{"compound": "P* on Sc-terminated ScSi(010)", "system": "c < a < b, 1.7 P nm⁻², lowest-energy position", "method": "BEEF-vdW on rescaled rev-vdW-DF2 geometries", "remark": "the same calculation in rev-vdW-DF2 missed its lab check on pure metals", "adsorption energy (P taken from gaseous PH3 minus 3/2 H2, negative if exothermic) [eV]": -1.87}
{"compound": "CuInP₂Se₆ monolayer, CuInP₂S₆ structure type", "system": "+4% in-plane biaxial strain, relaxation started from the polar phase, upward polarization", "method": "PBEsol", "remark": "not checked against measurements", "valence band maximum relative to the vacuum above [eV]": -5.592, "conduction band minimum relative to the vacuum above [eV]": -4.863}
{"compound": "ScAl₃", "space_group": "Pm-3m, cubic", "system": "L12 structure, tension along [100] at a constant negative pressure of −2 GPa, other stresses relaxed, stress and strain taken relative to the hydrostatic state", "method": "r2SCAN", "remark": "past the first instability in r2SCAN", "strain enthalpy (at 27.5% tensile strain) [meV/atom]": 362.1, "strain enthalpy (at 30% tensile strain) [meV/atom]": 406.6, "strain enthalpy (at 32.5% tensile strain) [meV/atom]": 450.6, "strain enthalpy (at 35% tensile strain) [meV/atom]": 493.5}
{"compound": "F/Si(100)-(2×1) with F-Si-Si-F dimers", "system": "etch step (*Si)2SnF2 → the surface without it + SnF2(g) (SnF2 leaving; once the site has reacted with 1 F2; Sn in place of the reacting Si atom), 1.18 nm² surface cell", "method": "HSE06-D3(BJ)//r2SCAN+rVV10 with a ωB97M-V cluster correction", "remark": "r2SCAN+rVV10 missed its lab check on barriers; a higher saddle may lie on the way; the product is barely a minimum; the saddle covers only a later part of the step; the saddle covers only part of the step; the saddle may be that of another motion", "reverse barrier (from the adsorbed products) [eV]": 0.02}
{"compound": "alpha-quartz SiO2", "space_group": "P3221", "system": "B on Si's site next to P on Si's site, net spin 1 μB at charge +1 and 0 μB at charge 0, in a metastable form at charge 0", "method": "DD-r2SCAN", "remark": "the carrier changes its orbital on the way; such barriers missed their lab check, and real ones can be far lower", "Marcus capture barrier (hole capture at charge 0) [eV]": 0.00}
{"compound": "ordered Ga₀.₂₅Al₀.₇₅P", "space_group": "P-43m, cubic", "system": "interstitial argon atom, ordered alloy", "method": "r2SCAN with HSE06 band edges", "remark": "the carriers may be the host's own; a lower state may be missing", "transition level above valence band (+2/0) [eV]": 0.77, "transition level below conduction band (+2/0) [eV]": 1.54}
{"compound": "monoclinic ZrO2", "space_group": "P21/c", "system": "Ga on Zr's site next to N on O's site, charge +3, spin 1/2, on the O site with 3 Zr at a mean 2.09 Å, about C1 symmetry, nucleus: Zr with 7 O at 2.07 to 2.31 Å, 3.26 Å from the atom with the most spin", "method": "DD-PBE0 on HSE06 geometries", "remark": "the isotropic part lacks core polarization", "axial ⁹¹Zr hyperfine coupling b (A∥ = a + 2b) [MHz]": -3.33}
{"compound": "bare α-Al2O3(1-102)", "system": "ordered monolayer of the thiol C6H6S (R-SH → RS* + H*, R = phenyl, H* on a surface anion), 4.11 molecules per nm², 2 per cell", "method": "optB88-vdW on rev-vdW-DF2 geometries", "remark": "not checked against measurements", "reaction energy per molecule (from the uncoated surface and the gas, negative if favourable) [eV]": -1.75}
{"compound": "bare molybdenum (110) substrate", "system": "band of the Mo-C stretch of CH3 bonded to Mo and Si (mixed with the skeletal bend at Si bonded to three C and three Mo; symmetric Mo-Si stretch of Si bonded to three C and three Mo; one mode per cell) at the reacting site before the step Cl* + SiMe3* → SiMe3Cl (earlier: SiMe3Cl dissociates at its bond to Cl), cell area 1.1 nm²", "method": "r2SCAN+rVV10", "mean length of the stretching bonds [Å]": 2.625, "Cartesian force constant between the bond's two atoms (along the bond) [eV/Å²]": 1.4, "share of the named motion in the band [%]": 36}
{"compound": "wurtzite GaN", "space_group": "P6₃mc, hexagonal", "system": "beryllium–arsenic defect pair (Be_Ga–As_N), most stable configuration of each charge state", "method": "DD-r2SCAN", "remark": "not checked against measurements", "lowest principal value of the elastic dipole (positive if it expands the crystal) (charge 0) [eV]": 9.7, "middle principal value of the elastic dipole (positive if it expands the crystal) (charge 0) [eV]": 11.4, "highest principal value of the elastic dipole (positive if it expands the crystal) (charge 0) [eV]": 12.9}
{"compound": "HfO2", "space_group": "Pca21", "system": "N on O's site next to interstitial H, charge +1, spin 1/2, on the O site with 3 Hf at a mean 2.10 Å, about C1 symmetry", "method": "PBEsol on HSE06 geometries", "remark": "this charge is never the stable one; the electron may be partly the host's own", "net spin on all the H atoms [electrons]": 0.03, "net spin on all the Hf atoms [electrons]": 0.02, "net spin on all the N atoms [electrons]": 0.51, "net spin on all the O atoms [electrons]": 0.44}
{"compound": "near-interface Ge dangling bond with three Ge back-bonds at HfO₂/Ge(001)", "system": "0.6 Å into the Ge from interface 1, the upper (001) face of Ge against HfO2, total charge 0, reaction: Ge• + H2O → Ge-OH + H", "method": "r2SCAN+rVV10", "remark": "one path at one site in one model; the released atom ends up bonded, not free; not checked against measurements", "forward barrier [eV]": 0.76, "reverse barrier [eV]": 0.11, "reaction energy (final less initial state) [eV]": 0.66}
{"compound": "InAl3P4", "space_group": "P-43m", "system": "Si on P's site, an ordered alloy", "method": "HSE06", "distance from the Si atom to its nearest neighbour, Al (charge +1) [Å]": 2.44, "displacement of the Si atom from the lattice site (charge +1) [Å]": 0.29, "distance from the Si atom to its nearest neighbour, Al (charge 0) [Å]": 2.43, "displacement of the Si atom from the lattice site (charge 0) [Å]": 0.10}
{"compound": "decomposition of adsorbed SiH₃CH₃ to adsorbed CH₃ and adsorbed SiH₃ on Co/Si-terminated CoSi₂(110)", "method": "harmonic transition-state theory on RPBE//rev-vdW-DF2", "remark": "it probably has a faster way to split; only an estimate, as no saddle converged", "log10 of the backward rate constant in s⁻¹ (300 °C, per site at unit coverages)": 0.7, "log10 of the reaction probability per collision from the gas (300 °C)": -13.2}
{"compound": "the reactant complex of the gas-phase protolysis MoOCl3 + HCOOH → MoO(HCOO)Cl2 + HCl", "system": "doublet", "method": "ωB97X-D3(BJ)", "Mo-Cl distance (bond that the reaction breaks) [Å]": 2.35, "Mo-Cl Mayer bond order (bond that the reaction breaks)": 0.83, "H-O distance (bond that the reaction breaks) [Å]": 1.00, "H-O Mayer bond order (bond that the reaction breaks)": 0.86, "Mo-O distance (bond that the reaction forms) [Å]": 2.19, "Mo-O Mayer bond order (bond that the reaction forms)": 0.28}
{"compound": "polar orthorhombic (Pca21) ZrO₂ with Er on 6.25% of the cation sites and compensating vacancies on 1.56% of the O sites", "system": "(111) film, 0% biaxial strain, Zr₃₀Er₂O₆₃ SQS cell, homogeneous polarization switching with polar and spacer layers interchanged", "method": "LDA", "remark": "not checked against measurements", "switching barrier [meV per formula unit]": 29.9, "energy of the reversed state relative to the start, with the dopants left in place [meV per formula unit]": 16.2, "spontaneous polarization (half the charge switched along c) [μC/cm²]": 50.3}